DFT results

H-terminated Si(110) (one H per top-layer Si atom), reaction Ge2H6 → GeH2(GeH3)* + H* (opening one of the surface's Si-Si bonds), surface cell area 1.25 nm², p = 10 Pa / transition-state theory on optB88-vdW//r2SCAN+rVV10 (remark: r2SCAN+rVV10 missed its lab check on sticking probabilities; a higher saddle may lie on the way; other bonds change too; the product can fall back, so it assumes a further step that takes 1 s) / log10 of the net rate per site in s⁻¹ at 150 °C, ignoring competing reactions: -23.2 / log10 of the net rate per site in s⁻¹ at 250 °C, ignoring competing reactions: -18.8 / log10 of the net rate per site in s⁻¹ at 350 °C, ignoring competing reactions: -17.2 / log10 of the net rate per site in s⁻¹ at 450 °C, ignoring competing reactions: -16.5
TiN(111) covered by a full O layer sitting where the next N layer would be, one-third H-terminated, with the O-MoOF3* formed by O-H* + MoOF4 → O-MoOF3* + HF, reaction MoOF3* + H2 → MoHF3(OH)*, 0.93 nm² periodic slab model / RPBE//r2SCAN+rVV10 (remark: not checked against measurements) / activation barrier relative to the adsorbed state: 1.89 eV / E_TS − E(separated reactants): 1.87 eV / reaction energy before product desorption, relative to the separated reactants, with the surface annealed: 1.06 eV
SiO2(101) (α-cristobalite, 4.9 Si-H/nm²), Mo(CO)6 adsorbed, 1.63 nm² periodic slab model / rev-vdW-DF2//r2SCAN+rVV10 (remark: not checked against measurements) / adsorption energy of the intact molecule, negative when bound: -0.33 eV
clean Cu(111) surface, reaction [C6H6N]* + TiI4 → I* + [C6H6N]TiI3 at a full inhibitor layer of aniline (bound by aniline → C6H6N* + ½ H2; 5.4 per nm²), 1.48 nm² periodic slab model / optB88-vdW//r2SCAN+rVV10 (remark: not checked against measurements; a lower path may exist; from a constrained structure, not a true saddle) / E_TS − E(separated reactants): 5.75 eV / activation barrier relative to the adsorbed state: 6.37 eV
clean Ru(0001) surface, reaction Ru(acac)3 → C15H20O6Ru* + H* (by C-H scission; Ru(acac)3 = tris(acetylacetonato)ruthenium) at a full inhibitor layer of (dimethylamino)trimethylsilane (bound by SiMe3(NMe2) → SiC5H14N* + ½ H2; 1.9 per nm²), 1.57 nm² periodic slab model / optB88-vdW//r2SCAN+rVV10 (remark: not checked against measurements; the inhibitors move aside, over an unknown barrier) / ΔE, separated reactants → adsorbed products: -0.89 eV
clean W(110) surface, reaction [C4H9S]* + Hf(NMe2)4 → NMe2* + [C4H9S]Hf(NMe2)3 (Hf(NMe2)4 = tetrakis(dimethylamido)hafnium) at a full inhibitor layer of butanethiol (bound by BuSH → C4H9S* + ½ H2; 6.1 per nm²), surface cell area 1.48 nm², p = 10 Pa / transition-state theory on rev-vdW-DF2//r2SCAN+rVV10 (remark: not checked against measurements; an inhibitor lifts off the surface, over an unknown barrier; from a constrained structure, not a true saddle; the final products' energy is unknown; with estimated vibrations) / log10 of the net rate per site in s⁻¹ at 150 °C, ignoring competing reactions: -101.5 / log10 of the net rate per site in s⁻¹ at 250 °C, ignoring competing reactions: -83.4 / log10 of the net rate per site in s⁻¹ at 350 °C, ignoring competing reactions: -71.1
amorphous HfO2 with 6.7 OH per nm², HfCl4 adsorbed on a full inhibitor layer of methanethiol (bound by MeSH + OH* → CH3S* + H2O; 3.3 per nm²), 1.19 nm² cell, gas at 10 Pa / transition-state theory on r2SCAN+rVV10 (remark: not checked against measurements; one patch of a glass that a learned potential made; with estimated vibrations) / log10 of the fractional coverage of physisorbed or chemisorbed intact molecules in equilibrium with the gas at 250 °C, not counting reactions: -0.1
hydroxylated rutile-type SnO2(110) with 4.7 μ1-OH and 4.7 μ2-OH per nm², reaction O-H* + HfCl4 → O-HfCl3* + HCl, 1.29 nm² periodic slab model / optB88-vdW//r2SCAN+rVV10 (remark: not checked against measurements; sensitive to the slab's thickness) / ΔE, separated reactants → adsorbed products: -1.08 eV / reaction energy between isolated reactants and isolated products: -0.65 eV / desorption energy of the gaseous by-product: 0.43 eV